tetragonal (P42/nmc) Hf0.5Zr0.5O2 with Cr on 12.5% of the cation sites and compensating vacancies on 3.12% of the O sites, stress-free, one quasi-random Hf14Zr14Cr4O62 cell by HSE06 on r2SCAN+rVV10 geometries (remark: not checked against measurements; the tetragonal cell is distorted, and is tetragonal only on average) -> theoretical Eg (counting any defect levels) 4.02 eV
β-Si3N4(0001) slab capped with 6.0 NH2/nm² and 6.0 NH/nm², etch step (*N)ZrF3 + HF(g) + H2O(g) → *NH + H2O(g) + ZrF4(g) (HF breaking the last Zr-N back bond, with H2O as the proton's relay; once the site has reacted with 2 HF; Zr in place of the reacting Si atom; the site also has a dative bond to *NH2), 1.50 nm² supercell by transition-state theory on HSE06-D3(BJ)//r2SCAN+rVV10 with a ωB97M-V cluster correction (remark: r2SCAN+rVV10 missed its lab check on barriers; a higher saddle may lie on the way; the products lie above the transition state) -> base-10 logarithm of the first-order rate constant in s⁻¹ for reaction of the adsorbed reactant at 25 °C -7.2, base-10 logarithm of the first-order rate constant in s⁻¹ for reaction of the adsorbed reactant at 250 °C 1.2, base-10 logarithm of the first-order rate constant in s⁻¹ for reaction of the adsorbed reactant at 600 °C 5.6
InMe3 adsorbed on bare GaP(110), coverage 0.80 per nm², reacted: split into InC2H6 (on P) and CH3 (on Ga), 1 In-C bond opened by rev-vdW-DF2//r2SCAN+rVV10 (remark: the same calculation in r2SCAN+rVV10 missed its lab check; other products may be lower) -> adsorption energy of the reacted state relative to the gas-phase molecule (negative if exothermic) -1.71 eV
monoclinic HfO2 (space group P21/c), Nb on Hf's site next to Si on Hf's site, charge -2, spin 1/2, about C1 symmetry, nucleus: O with 3 Hf at 2.07 to 2.15 Å, 6.22 Å from the atom with the most spin by r2SCAN on HSE06 geometries (remark: may be spin-contaminated; in a test radical the isotropic part was over 25% off the all-electron value) -> isotropic ¹⁷O hyperfine constant A_iso 29.7 MHz, axial component of the ¹⁷O hyperfine tensor, (A∥ − A_iso)/2 3.82 MHz
a-In-Ga-O (cation ratio In:Ga = 1:2), O atom (bonded to 1 In and 3 Ga; to 1 In and 2 Ga without the defect; 2.77 Å from the defect) at interstitial H (charge -1; as a hydroxyl; nearest metals Ga at 2.4 Å, Ga at 2.6 Å, In at 2.6 Å, Ga at 2.7 Å and In at 3.0 Å) by HSE06 on r2SCAN geometries (remark: such values missed their lab check; a learned potential made the glass; metals trap two of the electrons, and in HSE06 such forms are almost never as stable as charge +1) -> ¹⁷O quadrupolar coupling constant C_Q -4.24 MHz
AlHMe2 adsorbed on Si(111), with one H on each top Si atom, undissociated, 0.87 molecules/nm² by r2SCAN+rVV10 -> Bader charge on the adsorbate (net, positive for electron loss) 0.05 e, vacuum-level change caused by the adsorbate 0.11 eV
zircon-type HfSiO4, pair made of a Si antisite on the Hf site and a Si antisite on the Hf site, charge -1, spin 1/2, about C1 symmetry, nucleus: O with 2 Si at 1.68 to 1.79 Å and 1 Hf at 2.27 Å, 1.79 Å from the atom with the most spin by PBEsol on HSE06 geometries (remark: this charge is never the stable one) -> isotropic ¹⁷O hyperfine constant A_iso -30.7 MHz, axial component of the ¹⁷O hyperfine tensor, (A∥ − A_iso)/2 -8.26 MHz, ¹⁷O quadrupole coupling constant 4.35 MHz, net spin within the atom's Voronoi cell 0.051 electrons
reaction Mo(CH2CHCH2)Cp(CO)2* → Mo(CH2CHCH)Cp(CO)2* + H* on Mo(110) precovered with 4.6 O per nm², 1.75 nm² surface supercell by harmonic transition-state theory on rev-vdW-DF2 (remark: this method missed its lab check on clean surfaces' barriers; may be too fast, as any rise to the separated fragments isn't counted) -> log10 k_fwd (s⁻¹) at 200 °C 9.4, log10 k_fwd (s⁻¹) at 300 °C 10.1, log10 k_fwd (s⁻¹) at 400 °C 10.6
amorphous Ga-Zn oxide (Ga:Zn = 1:5), O atom (bonded to 4 Zn; 3.98 Å from the defect) at an O vacancy holding two H (charge +2; as one H on metal and a hydroxyl; the missing O was bonded to 1 Ga and 3 Zn; nearest metals Ga at 1.8 Å, Zn at 1.9 Å, Zn at 2.5 Å, Ga at 3.2 Å and Zn at 3.2 Å) by LAK on r2SCAN geometries (remark: such values missed their lab check; a learned potential made the glass; the sign means little, as η is near 1) -> ¹⁷O quadrupolar coupling constant C_Q 0.63 MHz
amorphous In-Ga-Zn oxide (In:Ga:Zn = 1:3:6), In atom (bonded to 5 O; 2.96 Å from the defect) at interstitial H (charge +1; as a hydroxyl; nearest metals Zn at 2.3 Å, Zn at 2.4 Å, Zn at 2.8 Å, Zn at 2.9 Å and In at 2.9 Å) by r2SCAN (remark: such values missed their lab check, which had only other elements; a learned potential made the glass) -> C_Q(¹¹⁵In) 84 MHz, quadrupole asymmetry parameter η 0.28
a single Na adatom on monolayer 1T-SnS2 by HSE06+D3(BJ)//r2SCAN+rVV10 (remark: the same calculation in r2SCAN+rVV10 missed its lab check on metal adatoms; the program warned about an electronic state; may depend on the cell and k-mesh) -> energy of adsorption from the free atom (negative for stable adsorption) -2.351 eV
amorphous In-Ga-Zn-O (In:Ga:Zn = 3:1:1), O atom (bonded to 2 In, 1 Ga and 1 Zn at 1.92 to 2.22 Å), quenched structure 8, no defects by LAK on r2SCAN geometries (remark: such values missed their lab check; a learned potential made the glass) -> ¹⁷O quadrupolar coupling constant C_Q 2.90 MHz
single W adatom on Cu(111) with Ti in a quarter of its top layer by r2SCAN+rVV10 (remark: the added element's arrangement is assumed) -> shortest distance to an Ti atom at the transition state of the lowest-barrier hop 2.19 angstrom, vertical distance above the clean surface's outermost atom at the saddle of the minimum-barrier hop 1.58 angstrom, Bader charge at the saddle point for the most favorable hop -0.16 e, magnitude of the adatom's Hirshfeld magnetic moment (spin only) at the easiest hop's transition state 0.34 μB
monoclinic ZrO2(-111) hydroxylated to 4.5 bridged OH groups/nm², O atom (bonded to S) of intact adsorbed MeSO3H, areal coverage of 0.75 per square nanometer by PBEsol ΔSCF on r2SCAN+rVV10 geometries (remark: not checked against measurements; at best metastable, as a reacted form is lower; a bond of the surface opens) -> core-level O 1s binding-energy shift (relative to O bonded to S in gaseous MeSO3H, 1.43 Å from its heavy neighbour) -1.56 eV
F-covered AlN(0001) (3 F per 4 topmost Al), surface F atom (bonded to Al; accepting an H bond from S; level with the adsorbate-free surface's top heavy atom; one of 5 alike) beside intact adsorbed EtSH, areal coverage of 1.00 per square nanometer by r2SCAN on r2SCAN+rVV10 geometries (remark: the slab has an unscreened polarization field; a bond of the surface opens) -> ground-state QTAIM charge of F -0.84 e, QTAIM charge of F in the presence of the core hole, including the hole's charge -0.02 e, spread of initial-state F 1s binding-energy shifts over like sites (maximum minus minimum) 0.54 eV
(101) surface of low cristobalite (SiO2) carrying 2.4 Me3SiO and 2.4 OH groups per nm², band of the rock of CH3 bonded to Si (mixed with the antisymmetric Si-C stretch of CH3 bonded to Si; motion of the slab's own bonds; the 3rd highest in wavenumber of 3 such; 9 modes per cell), 1.6 nm² supercell by PBEsol (remark: such values missed their lab check in r2SCAN+rVV10; one of several forms of this termination; less sure, as it couples to atoms that were held) -> harmonic vibrational frequency (intensity-weighted average) 659 cm-1
a-In-Zn-O (cation ratio In:Zn = 5:1), metal with a share of the trapped electrons at interstitial H (charge -1; with two electrons trapped on metals) by LAK ΔSCF on r2SCAN geometries (remark: not checked against measurements; a learned potential made the glass; most sites may ionize in a larger cell; some sites aren't minima in HSE06; most sites include a lasting rearrangement of the glass; most sites are probably less stable than at charge +1) -> 1σ width of the In 3d core-level shift (CLS) distribution for the 44 sites where that species is In 0.22 eV
clean (100) facet of MgO, ordered monolayer of the carboxylic acid C7H6O2 (R-COOH → RCOO* + H*, R = phenyl, H* on a surface anion), Γ = 3.25 molecules nm⁻², 2/cell by optB88-vdW on rev-vdW-DF2 geometries (remark: not checked against measurements) -> energy of reaction per attached molecule starting from the unfunctionalised substrate and the gas (negative if downhill) -1.92 eV
MoP (space group P-6m2), Ge migration by the interstitial mechanism by PBEsol on r2SCAN geometries (remark: not checked against measurements) -> migration barrier within the (001) plane 1.43 eV, 3D migration barrier 1.52 eV, formation energy of the highest transition state for Ge migration, referenced to bulk Ge 7.16 eV, energy cost of the true interstitial over the most stable form, where it replaces a host atom on its site 0.95 eV, diffusion barrier between interstitial sites, excluding paths that rest on a host atom's site 0.57 eV
bilayer of boron phosphide on WSSe (S-W-Se from the bottom) in AbA Cb stacking, stacking written from the bottom layer up, anion sites capitalized, lattice mismatch fully accommodated by strain by LDA (remark: not checked against measurements) -> VBM relative to the vacuum level above -5.038 eV, CB edge position vs. top vacuum level -4.572 eV
WC (space group P-6m2), WC-type structure, under a constant hydrostatic tension of 2 GPa, in tension along [2-1-10], other stresses relaxed, stress and strain counted from the hydrostatic state by r2SCAN -> relative change in volume ΔV/V0 under 1% tensile strain 0.6 %, relative change in volume ΔV/V0 under 2.5% tensile strain 1.4 %, relative change in volume ΔV/V0 under 5% tensile strain 2.8 %, relative change in volume ΔV/V0 under 7.5% tensile strain 4.2 %, relative change in volume ΔV/V0 under 10% tensile strain 5.7 %, relative change in volume ΔV/V0 under 12.5% tensile strain 7.0 %
corundum (Al2O3), pair made of Zr replacing Al and Mg replacing Al, charge +1, spin 1/2, about C1 symmetry, nucleus: Zr with 6 O at 1.98 to 2.18 Å, part of the defect, 4.33 Å from the atom with the most spin by PBEsol on HSE06 geometries (remark: the isotropic part is numerically unsure by about 3 MHz; the isotropic part lacks core polarization) -> isotropic hyperfine parameter a for zirconium-91 -0.32 MHz
beta-ZrF4 (-111), reaction Zr(Me2amd)* + F* + H(Me2amd)(g) → Zr(Me2amd)2* + HF(g) (Me2amd = N,N'-dimethylacetamidinate) at a top Zr atom (originally bonded to 6 F), surface unit cell of 1.80 nm² by ωB97M-V//r2SCAN+rVV10 (remark: not checked against measurements) -> ΔE_uptake of the ligand 1.05 eV
amorphous In-Ga-Zn-O (In:Ga:Zn = 1:1:2), O atom (bonded to 1 In, 1 Ga and 2 Zn; 3.48 Å from the defect) at interstitial H (charge +1; as a hydroxyl; nearest metals Zn at 2.4 Å, In at 2.6 Å, In at 2.7 Å, Zn at 2.9 Å and Zn at 3.0 Å) by r2SCAN (remark: such values missed their lab check; a learned potential made the glass) -> ¹⁷O quadrupolar coupling constant C_Q -1.49 MHz, quadrupole asymmetry parameter η 0.34
NbF5(ads) → NbF4(ads) + F(ads) on NbSi2(10-12) (Si termination, Si precoverage 13.7 nm⁻²), 1.53 nm² surface supercell by RPBE//rev-vdW-DF2 (remark: the layer has a lower arrangement that the search missed; the top lies below the separated reactants or products) -> saddle-point energy with respect to the gaseous reactant -0.25 eV, transition-state energy relative to that on the clean surface, both referenced to the gas phase -0.88 eV
reaction Mo(CO)* → Mo* + CO* on Mo/Si-terminated tetragonal MoSi2(110) by rev-vdW-DF2 (remark: this method puts whole depositions too far uphill) -> reaction energy E_rxn, non-interacting separate adsorbates -0.06 eV
Sn-O bond breaking by H2O, with assistance from NH3, in the water-solvated Sn(OH)3-OSn(OH)3 cluster model of SnO2, hydrolysis in 1 M etchant with 3 extra explicit solvent waters by ωB97M-V/C-PCM//B3LYP-D4 (remark: this method missed its lab check; the change with temperature is unreliable; the metal has fewer neighbors than in many solids, so may react far more easily than its film; the metal may hold too few waters; ωB97M-V's barriers on metals are below measured ones; forms with a further bridge, which can be much lower, were left out) -> per-bond log10 TST rate (rate in s⁻¹) for 1 M etchant at T = 80 °C 6.1
tetragonal (P42/nmc) Hf0.5Zr0.5O2 with Y on 6.25% of the cation sites and H on 3.12% of the anion sites, stress-free, one quasi-random Hf15Zr15Y2O62H2 cell by LDA (remark: not checked against measurements) -> mean high-frequency relative permittivity 5.39
H_O-doped Zn2SnO4 (P4122) at 1.56% O-site occupancy, 7.7×10²⁰ cm⁻³, ordered neutral dopant array, site next to 3 zinc and 1 tin atoms, undoped r2SCAN cell, site symmetry 1, no spin-orbit coupling by TASK on r2SCAN geometries (remark: the same calculation in HSE06 missed its lab check) -> Burstein–Moss shift of the undoped host at the same electron concentration in the rigid-band approximation 0.881 eV, m*e,opt of the undoped host in the RBA at matched carrier density 0.416 mₑ, rigid-band unscreened plasma energy of the pristine host at equal electron density 1.60 eV
amorphous In2O3, In atom (bonded to 5 O; to 4 O without the defect; 2.89 Å from the defect) at interstitial H (charge -1; as a hydroxyl; nearest metals In at 2.4 Å, In at 2.6 Å, In at 2.6 Å, In at 2.9 Å and In at 2.9 Å) by HSE06 on r2SCAN geometries (remark: such values missed their lab check, which had only other elements; a learned potential made the glass; it may ionize in a larger cell; metals trap two of the electrons, and in HSE06 such forms are almost never as stable as charge +1; includes a lasting rearrangement of the glass) -> C_Q(¹¹⁵In) -241 MHz
Ir (space group Fm-3m), K migration by the vacancy mechanism, on Ir's site, paired with a vacancy of Ir by RPBE on r2SCAN geometries (remark: the same calculation in r2SCAN missed its lab check on differences between solutes) -> Q with thermal equilibrium vacancies 3.11 eV, Ea for diffusion at constant cv 1.63 eV
O vacancy in the near-interface region of SiO2 on polar-face GaN, 3.0 Å into the amorphous SiO2 from interface 1, the Ga face, (0001), of GaN against SiO2, total charge +1, reaction: Si-H-Si → Si-Si + H on a nearby anion by r2SCAN + harmonic transition-state theory (remark: one path at one site in one model; the products have a lower arrangement; only H's modes are counted; no tunnelling; not checked against measurements) -> KIE (kH/kD) of the reverse reaction at 125 °C 4.3, KIE (kH/kD) of the reverse reaction at 400 °C 2.5